Computed values

| formula | system | method | remark | binding energy of one added P atom [eV] |
|---|---|---|---|---|
| akimotoite (MgSiO3) | interstitial phosphorus atom | r2SCAN | with the framework broken | -8.98 |